Simulation summary

NH3 adsorbed on NH-precovered Mo(110) with 12.5 NH per nm², 1.12 nm² of surface per periodic cell / rev-vdW-DF2 / shortest bond from adsorbate N to surface Mo 2.33 Å / N-H bond length within the adsorbate 1.03 Å